Computed values

tetragonal PrCo2Ge2 (I4/mmm, #139), NSP calculation
functional: PBE
formation energy per atom: -0.6 eV/atom

tetragonal ZrN2 (I4/mcm, #140)
functional: r²SCAN
formation energy per atom: -1.0 eV/atom

cubic Sr2OsO6 (Fm-3m, #225)
functional: PBE
formation energy per atom: -1.8 eV/atom

Ca5PtCd2 (Fmmm)
functional: r²SCAN
formation energy per atom: -0.5 eV/atom

monoclinic La2CuGaO6 (C2/m, #12)
functional: r²SCAN
formation energy per atom: -2.6 eV/atom

orthorhombic Ca2Ni2GaSi3 (Amm2, #38)
functional: r²SCAN
formation energy per atom: -0.6 eV/atom

cubic SiF4 (I-43m, #217)
functional: rev-vdW-DF2
formation energy per atom: -3.2 eV/atom

cubic perovskite SrCrO3 (Pm-3m, #221)
functional: r²SCAN
formation energy per atom: -2.7 eV/atom

InGa3BiSb3 (R3m)
functional: r2SCAN+rVV10
formation energy per atom: -0.1 eV/atom

hexagonal Rb3W2Cl9 (P6_3/mmc, #194)
functional: HSEsol
formation energy per atom: -1.5 eV/atom
measured: Rb3W2Cl9 (phase not stated): formation enthalpy = -2477 kJ/mol (298 K, combustion and solution calorimetry)

orthorhombic LuGaO3
functional: HSE06
formation energy per atom: -2.8 eV/atom

rhombohedral La2SnI2 (R-3m, #166)
functional: r2SCAN+rVV10
formation energy per atom: -1.4 eV/atom

monoclinic CoMnFe4O8 (C2/m, #12)
functional: r2SCAN+U
formation energy per atom: -1.7 eV/atom

orthorhombic ZnSeO3 (Pnma, #62)
functional: PBE
formation energy per atom: -1.0 eV/atom
measured: ZnSeO3 (phase not stated): formation enthalpy = -155.9 kcal/mol (298 K)

monoclinic Li5Fe2Cr3O10 (C2/m, #12)
functional: PBE
formation energy per atom: -1.9 eV/atom

SrMn2O4 (C2221)
functional: r2SCAN+U+rVV10
formation energy per atom: -2.4 eV/atom

tetragonal MnCo2Zn2 (P4_12_12, #92)
functional: r²SCAN
formation energy per atom: -0.1 eV/atom

orthorhombic CsLi2BS3 (Pnma, #62)
functional: r²SCAN
formation energy per atom: -1.2 eV/atom

tetragonal AlAsO4 (I-4, #82)
functional: r²SCAN
formation energy per atom: -2.2 eV/atom
measured: AlAsO4 (P3121): formation enthalpy = -1431.1 kJ/mol (298.15 K)

monoclinic Ba2BiTe (C2/m, #12)
functional: r2SCAN+rVV10
formation energy per atom: -1.6 eV/atom

LiMnFeO4 (Imma)
functional: r2SCAN+U
formation energy per atom: -1.9 eV/atom

cubic Sc4Rh7Si6 (Im-3m, #229)
functional: PBE
formation energy per atom: -1.1 eV/atom

Nb5VSi2 (I4/mcm), no spin
functional: r²SCAN
formation energy per atom: -0.4 eV/atom

Cs3VI2Br3 (Cmcm)
functional: r2SCAN+U
formation energy per atom: -1.6 eV/atom